Crystal	Symmetry	System	Theory	Remark	Result
alpha-Al2O3	R-3c	Ca on Al's site next to interstitial H, charge +2, spin 1, about C1 symmetry, nucleus: O with 3 Al at 1.87 to 1.97 Å, 1 O at 2.14 Å and 1 Ca at 2.16 Å, 5.79 Å from the atom with the most spin	r²SCAN on HSE06 geometries	-	¹⁷O nuclear quadrupole coupling e²Qq/h -6.31 MHz; Voronoi atomic spin population ρ 0.423 electrons
heavily Cd-doped γ-InSe (R3m), [Cd] = 5.3×10²⁰ cm⁻³ (3.12% of In sites)	-	bulk van der Waals crystal, ordered neutral dopants on the site next to 3 Se and 1 In in the layer's lower half along z, lattice fixed at undoped-host r2SCAN+rVV10 values, 3m site, without spin-orbit coupling	r²SCAN on r²SCAN+rVV10 geometries	the same calculation in HSE06 missed its lab check; another form is close in energy, and other methods may prefer it	calculated Eg(charged) − Eg(neutral) for the undoped host with as many holes in jellium 0.017 eV; blue shift of the absorption edge of the undoped host at the same hole concentration in jellium 0.627 eV; optical effective mass m*_opt of the dopant-free host with as many holes and a uniform neutralizing background 0.551 mₑ; unscreened plasma energy of the undoped host at the same hole concentration with a jellium background 1.15 eV
Si(SiH3)F2-H + HF2⁻ + NH4⁺ (aq), Si-H bond cleavage (Si cluster)	-	associative mechanism, 3 additional explicit waters, preformed etchant complex at 1 mol/L	LC-ωPBE-D3(BJ)/SMD//B3LYP-D4	this method missed its lab check; no saddle was found, so a constrained structure stands in for it	Gibbs free energy of the first transition state (Si-F bond formation) relative to the separated reactants at 25 °C 32.0 kJ mol⁻¹
P21/c Hf0.5Zr0.5O2 co-doped with 3.12% Ga on the cation sublattice and 1.56% F on the anion sublattice	-	0 GPa, Zr16Hf15GaO63F quasirandom supercell, single configuration	r²SCAN+rVV10	-	mean Zr charge state from Bader partitioning, positive for electron loss 2.68 e
Ca+Hf co-substituted Al0.67Sc0.33N in the zinc blende structure (cation site fractions: Ca 4.17%, Hf 4.17%)	-	0 GPa, Al28Sc16Hf2Ca2N48 quasirandom supercell, single configuration	LDA	the same calculation in HSE06 missed its lab check	calculated band gap (counting any defect levels) 2.32 eV
B1 N1	F-43m, no. 216	W at an interstitial site (W_{i}), charge state 0, defect concentration 1×10²⁰ cm⁻³, T = 300 K, within the RTA	PBEsol (partly with r²SCAN force constants) + T-matrix and Boltzmann transport	the same calculation in r2SCAN missed its lab check; from a small supercell, whose images affect the defect strongly	upper cutoff frequency for 50% of the cumulative phonon thermal conductivity 12 THz; phonon MFP at 50% thermal conductivity accumulation 32 nm
a parallel bilayer of GaSe sliding from AbbA BccB to AbbA CaaC stacking	-	under a vertical pressure of 2 GPa, sites lettered from the bottom, anions in capitals	r²SCAN+rVV10	not checked against measurements	2D elastic tensor component C12 of one layer 20.4 N/m
SiH2Cl2 adsorbed on Si-terminated PtSi(011) (axes b < a < c) precovered with 6.3 Cl per nm²	-	1.58 nm² cell	rev-vdW-DF2	the surface itself rearranges	net Bader charge of the adsorbate -0.01 e; ΔΦ_ads 0.22 eV; highest-frequency harmonic mode of the adsorbate 2220 cm-1
a-In–Ga–Zn–O with cation ratio In:Ga:Zn = 1:2:1	-	O atom (bonded to 2 Ga and 2 Zn; 2.89 Å from the defect) at interstitial H (charge +1; as a hydroxyl; nearest metals Zn at 2.4 Å, Ga at 2.5 Å, In at 2.7 Å, Zn at 2.8 Å and Zn at 2.9 Å)	LAK on r²SCAN geometries	such values missed their lab check; a learned potential made the glass	¹⁷O quadrupolar coupling constant C_Q 2.96 MHz
saturated AlN(10-10) with one Al–NH2 bond per topmost Al and one N–H bond per topmost N	-	band of the C-C stretch of CH3 bonded to C (mixed with the rock of CH3 bonded to C; the higher in wavenumber of 2 such; 2 modes per cell) at the reacting site after the step N-H* + Hf(NEtMe)4 → N-Hf(NEtMe)3* + HNEtMe, cell area 0.9 nm²	rev-vdW-DF2	the product may have lower forms	average length of the bonds undergoing the stretching vibration 1.534 angstrom
In adatom on W(100)	-	-	r²SCAN+rVV10	this method missed its lab check on metal adatoms; the program warned about an electronic state; the slab's magnetism may be an artefact	adsorption energy relative to the free atom (negative = bound) -4.053 eV
gaseous AsHF2	-	name: difluoroarsine	binary-encounter-Bethe (BEB) theory on G0W0 levels//ωB97X-D3(BJ)	not checked against measurements	electron ionization (EI) cross-section peak energy 94 eV
ordered Hf0.5Zr0.5O2	Pc, no. 7	Sc-on-Hf substitution (Sc_{Hf}), polar orthorhombic phase, Hf and Zr in alternate (001) planes, charge 0, spin 1/2, about C1 symmetry, nucleus: Sc with 7 O at 2.11 to 2.32 Å, part of the defect, 2.16 Å from the atom with the most spin	PBEsol on HSE06 geometries	transition-metal guests' couplings missed their lab check; a lower, rearranged state exists	scandium-45 isotropic hyperfine constant -10.1 MHz; (A∥ − a_iso)/2 for the ⁴⁵Sc nucleus -0.24 MHz
a-InGaO (In:Ga = 1:5)	-	O atom (bonded to 3 Ga; 2.72 Å from the defect) at an O vacancy (charge 0; the missing O was bonded to 4 Ga; nearest metals Ga at 1.9 Å, Ga at 1.9 Å, Ga at 2.4 Å, Ga at 2.8 Å and Ga at 3.1 Å)	HSE06 on r²SCAN geometries	such values missed their lab check; a learned potential made the glass; includes a lasting rearrangement of the glass	¹⁷O quadrupolar coupling constant C_Q 7.09 MHz
zincblende CdTe	F-43m, no. 216	Sb-on-Cd substitution (Sb_{Cd}), spin-polarized, total moment 0 μB at charge state +1 and 1 μB at charge state 0	HISS	-	mass-weighted displacement ΔQ between charge states +1 and 0 9.61 amu^½ Å; largest shift in atomic position between the relaxed +1 and 0 charge states 0.72 angstrom
gas-phase reaction Ga(CH3)2F + HF → Ga(CH3)F2 + CH4	-	-	transition-state theory with Eckart tunneling on PW6B95-D3(BJ)//ωB97X-D3(BJ)	the same calculation in ωB97M-V missed its lab check on rates	base-10 logarithm of the limiting high-pressure rate constant k∞ in cm³ molecule⁻¹ s⁻¹ at 100 °C -17.5; base-10 logarithm of the limiting high-pressure rate constant k∞ in cm³ molecule⁻¹ s⁻¹ at 200 °C -16.5; base-10 logarithm of the limiting high-pressure rate constant k∞ in cm³ molecule⁻¹ s⁻¹ at 300 °C -15.9; base-10 logarithm of the limiting high-pressure rate constant k∞ in cm³ molecule⁻¹ s⁻¹ at 400 °C -15.4
a-InZnO (In:Zn = 1:3)	-	O atom (bonded to 2 In and 1 Zn; 3.08 Å from the defect) at an O vacancy with one H 3.9 Å away (charge -1; as H on metal; the missing O was bonded to 1 In and 3 Zn; the metals nearest to the vacant site are Zn at 1.5 Å, Zn at 1.7 Å, Zn at 1.8 Å, Zn at 2.6 Å and Zn at 2.9 Å)	LAK on r²SCAN geometries	such values missed their lab check; a learned potential made the glass; metals trap two of the electrons, and in HSE06 such forms are almost never as stable as charge +1	¹⁷O quadrupolar coupling constant C_Q 4.56 MHz
a-In–Ga–Zn–O with cation ratio In:Ga:Zn = 2:1:1	-	O atom (bonded to 3 In and 1 Zn at 2.07 to 2.20 Å), defect-free, melt-quenched sample 8	r2SCAN	such values missed their lab check; a learned potential made the glass	¹⁷O quadrupolar coupling constant C_Q -1.83 MHz; quadrupolar asymmetry parameter ηQ 0.27
MoCp2Cl2 adsorbed on Mo(110) precovered with 11.4 Si per nm²	-	surface cell area 1.75 nm²	RPBE//rev-vdW-DF2	the same calculation in rev-vdW-DF2 missed its lab check on clean surfaces; the surface itself rearranges; an adsorbed state may be short-lived; it may split as it lands; the clean surface was searched harder than the layer; it binds differently on the clean surface	coverage-induced change in adsorption energy from the clean surface (positive if weaker) 1.07 eV
dissociation of SiBrCl3* into SiCl3* and Br* on the Si-terminated HfSi(210) surface (lattice parameters b < c < a)	-	-	RPBE//rev-vdW-DF2	the path may rise further; only an estimate, as no saddle converged; the reactant is unbound in this method, so this means little	activation barrier relative to the adsorbed reactant 0.49 eV
ZrSiO4	I41/amd	P on Si's site next to a vacancy of Si, charge 0, spin 1/2, about Cs symmetry, nucleus: Zr with 8 O at 2.11 to 2.27 Å, 4.83 Å from the atom with the most spin	HSE06	the isotropic part lacks core polarization	⁹¹Zr anisotropic hyperfine coupling constant b (A∥ = a + 2b) 0.02 MHz
chd adsorbed on Ru(0001) precovered with 1.3 hfac per nm²	-	1.59 nm² cell, chd: 1,3-cyclohexadiene, hfac: hexafluoroacetylacetonate	RPBE//rev-vdW-DF2	the same calculation in rev-vdW-DF2 missed its lab check on clean surfaces; the clean surface's cell may differ in width	coverage-induced change in adsorption energy from the clean surface (positive if weaker) -0.08 eV
anatase TiO2	I41/amd	Ar migration by the interstitial mechanism, path: the lowest for long-range travel, charge 0	r2SCAN	not checked against measurements	migration energy barrier 0.60 eV
monoclinic ZrO2	-	Cl-on-O substitution (Cl_{O}), on O bonded to 3 Zr at 2.09 Å on average, magnetization 0 μB per cell at charge +3 and 1 μB per cell at charge +2, not the lowest-energy form at charge +2	DD-r²SCAN	it has rearranged away from the named sites; the same atoms are lower as another defect; one charge is never the lowest (negative U); one vibration describes it poorly; the host also self-traps holes; from an extrapolated curve; such barriers missed their lab check, and real ones can be far lower	Marcus barrier for hole capture in charge state +2 0.39 eV
hydroxylated hexagonal La2O3(0001) (10.0 OH/nm²)	-	Cl atom (bonded to 2 La of the surface; accepting 2 H bonds from O) of reacted HCl (split into Cl (on La) and H (on O)), θ = 0.83 nm⁻²	r²SCAN+rVV10	one of several forms of this termination; the surface is metastable, as it has a lower form; other products may be lower	minimum Cl–La bond distance to the substrate 3.13 angstrom; max. Cl-La bond length (adsorbate-substrate) 3.25 angstrom; d_min(H···A) for H-bonds accepted from O 2.32 angstrom; height along the surface normal, measured from the adsorbate-free slab's topmost heavy atom 0.8 angstrom
gas-phase protolysis Ir(EtCp)(CO)2 + HCOOH → Ir(HCOO)(CO)2 + EtCpH	-	EtCpH: 1-ethylcyclopentadiene	transition-state theory with Eckart tunneling on PW6B95-D3(BJ)//ωB97X-D3(BJ)	the same calculation in ωB97M-V missed its lab check on rates; part of the path wasn't followed, so the barrier may be higher	base-10 logarithm of the limiting high-pressure rate constant k∞ in cm³ molecule⁻¹ s⁻¹ at 100 °C -28.8; base-10 logarithm of the limiting high-pressure rate constant k∞ in cm³ molecule⁻¹ s⁻¹ at 200 °C -26.0; base-10 logarithm of the limiting high-pressure rate constant k∞ in cm³ molecule⁻¹ s⁻¹ at 300 °C -24.1; base-10 logarithm of the limiting high-pressure rate constant k∞ in cm³ molecule⁻¹ s⁻¹ at 400 °C -22.8
dissociation of MoP(PF3)* into MoP* and PF3* on Mo/N-terminated β-Mo2N(001)	-	-	r²SCAN+rVV10//rev-vdW-DF2	this method puts whole depositions too far uphill	reaction energy at infinite separation of the adsorbed species 0.43 eV
the reaction Si3H8* → SiH3SiHSiH3* + H* on Si-terminated MnP-type RhSi(011) (axes b < a < c) precovered with 4.4 CH2CHCH2 per nm²	-	1.58 nm² cell	rev-vdW-DF2	this method missed its lab check on clean surfaces' barriers; the layer rearranges into a higher form than its reference, and a lower one may exist; a pose with a barely broken bond is lower; an adsorbed state may be short-lived; the saddle has no imaginary mode on a rigid slab; the barrier may be too low, as DFT didn't follow the whole path	activation barrier for the back reaction starting from separately adsorbed products 1.69 eV
CdTe (F-43m) at a substitutional Sb doping level of 4.5×10²⁰ cm⁻³ (Te-site dopant fraction x = 3.12%)	-	periodically arranged neutral impurities, cell dimensions from r2SCAN+rVV10 for the undoped crystal, no spin-orbit interaction	r2SCAN	the same calculation in HSE06 missed its lab check; the mass is rough, as the band is strongly mixed	hole conductivity effective mass 0.619 mₑ; Drude plasma frequency 1.00 eV
Al1 Ni1	Pm-3m, no. 221	random distribution of P on the Al sublattice, 2.8 defects per 100 lattice sites, i.e. 6% of the Al sublattice	PBEsol	-	RMS atomic displacement from lattice sites 0.07 angstrom; largest principal strain against the perfect crystal at equal volume, in any cell, uncertain by up to 2 points 0.3 %
a-GaZnO (Ga:Zn = 5:1)	-	O atom (bonded to 3 Ga; 3.18 Å from the defect) at interstitial H (charge -1; as a hydroxyl; nearest metals Ga at 2.2 Å, Zn at 2.5 Å, Ga at 2.5 Å, Ga at 2.7 Å and Ga at 3.1 Å)	HSE06 on r²SCAN geometries	such values missed their lab check; a learned potential made the glass; metals trap two of the electrons; includes a lasting rearrangement of the glass	¹⁷O quadrupolar coupling constant C_Q 5.62 MHz
monoclinic Ga2O3	-	Li-on-Ga substitution complexed with H at an interstitial site (Li_{Ga}–H_{i}), charge 0, spin 1/2, on the Ga site with 4 O at a mean 1.84 Å, about C1 symmetry, nucleus: O with 3 Ga at 1.85 to 2.00 Å, 2.5 Å from the atom with the most spin	HSE06	-	Fermi contact hyperfine coupling a_iso of ¹⁷O -33.8 MHz; anisotropic ¹⁷O hyperfine coupling constant b (A∥ = a + 2b) -23.7 MHz; ¹⁷O nuclear quadrupole coupling e²Qq/h 3.31 MHz; electric field gradient asymmetry parameter 0.09; Voronoi atomic spin population ρ 0.135 electrons; spin-up minus spin-down s occupation in the atom's PAW sphere 0.005 electrons